| Compound | Space group | Case | Functional | Remark | Result | experimental value |
|---|---|---|---|---|---|---|
| In2HfO5 | Pnma | - | HSE06 hybrid DFT | - | phonon thermal conductivity in the direction of highest conductivity at 300 K from HSE06 Boltzmann transport calculations 2.90 W/(m·K) | - |
| tialite (aluminum titanate) | - | temperature: 300 | HSE06 hybrid DFT | - | phonon thermal conductivity in the direction of highest conductivity at 300 K from HSE06 Boltzmann transport calculations 12.49 W/(m·K); isotopically pure mean κ$_L$ at 300 K (HSE06, BTE) 11.74 W/(m·K); 4ph share of the total scattering rate of heat-carrying phonons at 300 K (HSE06 phonon BTE) 9.8 %; phonon MFP at 50% of cumulative κ$_L$ at 300 K from the HSE06 Boltzmann transport equation 139.0 nm; HSE06 lattice thermal conductivity in the a direction at 300 K from the phonon BTE 10.22 W/(m·K); lattice thermal conductivity along the b axis at 300 K from the Boltzmann transport equation with HSE06 12.49 W/(m·K) | thermal conductivity = 2 W/(m K) (orthorhombic, ceramic, 293 K) |
| potassium cuprate(III) (KCuO$_2$) | Cmcm, orthorhombic | temperature: 300 | HSE06 hybrid DFT | - | phonon thermal conductivity in the direction of highest conductivity at 300 K from HSE06 Boltzmann transport calculations 14.83 W/(m·K); isotopically pure mean κ$_L$ at 300 K (HSE06, BTE) 6.59 W/(m·K); 4ph share of the total scattering rate of heat-carrying phonons at 300 K (HSE06 phonon BTE) 16.0 %; phonon MFP at 50% of cumulative κ$_L$ at 300 K from the HSE06 Boltzmann transport equation 8.1 nm; HSE06 lattice thermal conductivity in the a direction at 300 K from the phonon BTE 1.81 W/(m·K); lattice thermal conductivity along the b axis at 300 K from the Boltzmann transport equation with HSE06 2.86 W/(m·K) | - |
| Al1 Hf6 N3 O9 | R3, rhombohedral | temperature: 300 | HSE06 hybrid DFT | - | phonon thermal conductivity in the direction of highest conductivity at 300 K from HSE06 Boltzmann transport calculations 4.67 W/(m·K); isotopically pure mean κ$_L$ at 300 K (HSE06, BTE) 3.42 W/(m·K); 4ph share of the total scattering rate of heat-carrying phonons at 300 K (HSE06 phonon BTE) 14.0 %; phonon MFP at 50% of cumulative κ$_L$ at 300 K from the HSE06 Boltzmann transport equation 33.6 nm; HSE06 lattice thermal conductivity in the a direction at 300 K from the phonon BTE 2.78 W/(m·K); lattice thermal conductivity along the b axis at 300 K from the Boltzmann transport equation with HSE06 2.78 W/(m·K) | - |
| PtSnO4 | Cmmm | temperature: 300 | HSE06 hybrid DFT | - | phonon thermal conductivity in the direction of highest conductivity at 300 K from HSE06 Boltzmann transport calculations 91.62 W/(m·K); isotopically pure mean κ$_L$ at 300 K (HSE06, BTE) 57.87 W/(m·K); 4ph share of the total scattering rate of heat-carrying phonons at 300 K (HSE06 phonon BTE) 9.3 %; phonon MFP at 50% of cumulative κ$_L$ at 300 K from the HSE06 Boltzmann transport equation 95.2 nm; HSE06 lattice thermal conductivity in the a direction at 300 K from the phonon BTE 40.40 W/(m·K); lattice thermal conductivity along the b axis at 300 K from the Boltzmann transport equation with HSE06 34.94 W/(m·K) | - |
| Be4WO7 | F-43m | temperature: 300 | HSE06 hybrid DFT | - | phonon thermal conductivity in the direction of highest conductivity at 300 K from HSE06 Boltzmann transport calculations 40.30 W/(m·K); isotopically pure mean κ$_L$ at 300 K (HSE06, BTE) 41.28 W/(m·K); 4ph share of the total scattering rate of heat-carrying phonons at 300 K (HSE06 phonon BTE) 3.0 %; phonon MFP at 50% of cumulative κ$_L$ at 300 K from the HSE06 Boltzmann transport equation 146.9 nm; HSE06 lattice thermal conductivity in the a direction at 300 K from the phonon BTE 40.30 W/(m·K); lattice thermal conductivity along the b axis at 300 K from the Boltzmann transport equation with HSE06 40.30 W/(m·K) | - |
| Ba1 Mg1 Rb1 Sb1 Sr3 Te4 | P4/nmm, tetragonal | temperature: 300 | HSE06 hybrid DFT | - | phonon thermal conductivity in the direction of highest conductivity at 300 K from HSE06 Boltzmann transport calculations 3.80 W/(m·K); isotopically pure mean κ$_L$ at 300 K (HSE06, BTE) 2.93 W/(m·K); 4ph share of the total scattering rate of heat-carrying phonons at 300 K (HSE06 phonon BTE) 12.9 %; phonon MFP at 50% of cumulative κ$_L$ at 300 K from the HSE06 Boltzmann transport equation 21.3 nm; HSE06 lattice thermal conductivity in the a direction at 300 K from the phonon BTE 3.80 W/(m·K); lattice thermal conductivity along the b axis at 300 K from the Boltzmann transport equation with HSE06 3.80 W/(m·K) | - |
| As5 Cd1 Cu1 Ge3 | P1, triclinic | temperature: 300 | HSE06 hybrid DFT | k-mesh untested | phonon thermal conductivity in the direction of highest conductivity at 300 K from HSE06 Boltzmann transport calculations 8.46 W/(m·K); isotopically pure mean κ$_L$ at 300 K (HSE06, BTE) 8.08 W/(m·K); HSE06 lattice thermal conductivity in the a direction at 300 K from the phonon BTE 7.99 W/(m·K); lattice thermal conductivity along the b axis at 300 K from the Boltzmann transport equation with HSE06 8.16 W/(m·K); κ$_L$ along c at 300 K (HSE06, phonon BTE) 7.87 W/(m·K) | - |
| O8 Ta2 Te1 | P2$_1$/c, monoclinic | temperature: 300 | HSE06 hybrid DFT | - | phonon thermal conductivity in the direction of highest conductivity at 300 K from HSE06 Boltzmann transport calculations 16.76 W/(m·K); isotopically pure mean κ$_L$ at 300 K (HSE06, BTE) 12.84 W/(m·K); 4ph share of the total scattering rate of heat-carrying phonons at 300 K (HSE06 phonon BTE) 4.2 %; phonon MFP at 50% of cumulative κ$_L$ at 300 K from the HSE06 Boltzmann transport equation 50.9 nm; HSE06 lattice thermal conductivity in the a direction at 300 K from the phonon BTE 8.29 W/(m·K); lattice thermal conductivity along the b axis at 300 K from the Boltzmann transport equation with HSE06 13.33 W/(m·K) | - |
| Lu4 O12 Ti3 | P1, triclinic | temperature: 300 | HSE06 hybrid DFT | - | phonon thermal conductivity in the direction of highest conductivity at 300 K from HSE06 Boltzmann transport calculations 4.96 W/(m·K); isotopically pure mean κ$_L$ at 300 K (HSE06, BTE) 4.41 W/(m·K); 4ph share of the total scattering rate of heat-carrying phonons at 300 K (HSE06 phonon BTE) 4.2 %; phonon MFP at 50% of cumulative κ$_L$ at 300 K from the HSE06 Boltzmann transport equation 48.3 nm; HSE06 lattice thermal conductivity in the a direction at 300 K from the phonon BTE 4.56 W/(m·K); lattice thermal conductivity along the b axis at 300 K from the Boltzmann transport equation with HSE06 4.58 W/(m·K) | - |
| K1 Ni1 O2 | P$\bar{1}$, triclinic | temperature: 300 | HSE06 hybrid DFT | without scattering by spins | phonon thermal conductivity in the direction of highest conductivity at 300 K from HSE06 Boltzmann transport calculations 10.78 W/(m·K); isotopically pure mean κ$_L$ at 300 K (HSE06, BTE) 5.13 W/(m·K); HSE06 lattice thermal conductivity in the a direction at 300 K from the phonon BTE 2.50 W/(m·K); lattice thermal conductivity along the b axis at 300 K from the Boltzmann transport equation with HSE06 1.98 W/(m·K); κ$_L$ along c at 300 K (HSE06, phonon BTE) 10.78 W/(m·K) | - |
| Ga2 Ge1 O5 | Imm2, orthorhombic | temperature: 300 | HSE06 hybrid DFT | - | phonon thermal conductivity in the direction of highest conductivity at 300 K from HSE06 Boltzmann transport calculations 30.91 W/(m·K); isotopically pure mean κ$_L$ at 300 K (HSE06, BTE) 18.76 W/(m·K); 4ph share of the total scattering rate of heat-carrying phonons at 300 K (HSE06 phonon BTE) 4.4 %; phonon MFP at 50% of cumulative κ$_L$ at 300 K from the HSE06 Boltzmann transport equation 92.3 nm; HSE06 lattice thermal conductivity in the a direction at 300 K from the phonon BTE 30.91 W/(m·K); lattice thermal conductivity along the b axis at 300 K from the Boltzmann transport equation with HSE06 12.43 W/(m·K) | - |